{"compound": "V3Ni4Ga2", "space_group": "P-3m1", "method": "r2SCAN+SOC", "magnetocrystalline anisotropy K [MJ/m³]": -0.10, "magnetocrystalline anisotropy energy [meV per magnetic atom]": -0.017}
{"compound": "YHfCo2", "space_group": "P4/mmm", "method": "r2SCAN+SOC", "magnetocrystalline anisotropy K [MJ/m³]": -0.38, "magnetocrystalline anisotropy energy [meV per magnetic atom]": -0.082}
{"compound": "ZrNb3Fe8", "space_group": "R3m", "method": "r2SCAN+SOC", "magnetocrystalline anisotropy K [MJ/m³]": 0.17, "magnetocrystalline anisotropy energy [meV per magnetic atom]": 0.022, "magnetocrystalline anisotropy field μ₀H_A [T]": 0.36, "dimensionless magnetic hardness (κ)": 0.39, "theoretical maximum energy product [kJ/m³]": 229}
{"compound": "Cr₃SiB₄", "space_group": "#47", "method": "r2SCAN+SOC", "magnetocrystalline anisotropy K [MJ/m³]": 0.043, "magnetocrystalline anisotropy energy [meV per magnetic atom]": 0.018}
{"compound": "Ni₁₀LaSr", "space_group": "#47", "method": "r2SCAN+SOC", "magnetocrystalline anisotropy K [MJ/m³]": 0.56, "magnetocrystalline anisotropy energy [meV per magnetic atom]": 0.059, "magnetocrystalline anisotropy field μ₀H_A [T]": 4.8, "dimensionless magnetic hardness (κ)": 2.85, "theoretical maximum energy product [kJ/m³]": 17}
{"compound": "PtNi₈Ge₂", "space_group": "#71", "method": "r2SCAN+SOC", "magnetocrystalline anisotropy K [MJ/m³]": 0.20, "magnetocrystalline anisotropy energy [meV per magnetic atom]": 0.055}
{"compound": "GaCo₂Sr₂C", "space_group": "#71", "method": "r2SCAN+SOC", "magnetocrystalline anisotropy K [MJ/m³]": 0.22, "magnetocrystalline anisotropy energy [meV per magnetic atom]": 0.081}
{"compound": "Ni₃Mn", "space_group": "#194", "lab value": "Ni3Mn (L1_2, Pm-3m): magnetic anisotropy constant 0.03 MJ/m³", "method": "r2SCAN+SOC", "magnetocrystalline anisotropy K [MJ/m³]": 0.49, "magnetocrystalline anisotropy energy [meV per magnetic atom]": 0.034, "magnetocrystalline anisotropy field μ₀H_A [T]": 0.81, "dimensionless magnetic hardness (κ)": 0.52, "theoretical maximum energy product [kJ/m³]": 451}
{"compound": "NbCoNiRh", "space_group": "Pmmm", "method": "r2SCAN+SOC", "magnetocrystalline anisotropy K [MJ/m³]": 0.19, "magnetocrystalline anisotropy energy [meV per magnetic atom]": 0.061}
{"compound": "TiFeP", "space_group": "P-62m", "method": "r2SCAN+SOC", "magnetocrystalline anisotropy K [MJ/m³]": -0.26, "magnetocrystalline anisotropy energy [meV per magnetic atom]": -0.060}
{"compound": "Fe₆B₂P", "space_group": "#71", "method": "r2SCAN+SOC", "magnetocrystalline anisotropy K [MJ/m³]": 0.053, "magnetocrystalline anisotropy energy [meV per magnetic atom]": 0.0049, "magnetocrystalline anisotropy field μ₀H_A [T]": 0.075, "dimensionless magnetic hardness (κ)": 0.15, "theoretical maximum energy product [kJ/m³]": 101}
{"compound": "Pd₉Mn₂Te", "space_group": "#123", "method": "r2SCAN+SOC", "magnetocrystalline anisotropy K [MJ/m³]": 0.71, "magnetocrystalline anisotropy energy [meV per magnetic atom]": 0.41, "magnetocrystalline anisotropy field μ₀H_A [T]": 2.7, "dimensionless magnetic hardness (κ)": 1.46, "theoretical maximum energy product [kJ/m³]": 83}